Calculated properties

At the HSE level, orthorhombic Zr₄Sr₄O₁₁ (Amm2) shows a computed direct band gap of 1.228 eV and an optical transition energy (median) of 7.347 eV.
According to HSE, orthorhombic CoLi₄N₂ (Immm) (remark: without LO-TO splitting) has an ω_max(Γ) of 773 cm-1.
At the r²SCAN level, monoclinic Ga₂Cu₂AgAu₂ (C2/m) shows an a of 9.032 Å, a cell length b of 3.311 Å, a lattice parameter c of 7.118 Å, a crystal density of 12.01 g/cm³, an average nearest-neighbor distance ⟨dNN⟩ of 2.620 Å and a cell angle beta (conventional cell) of 93.62 °.
According to PET-OMat-S (machine-learned potential), monoclinic AlZn₂Au₈ (C2/m) (-1% biaxial strain in the (100) plane) has a volume of 17.1 Å³ per atom.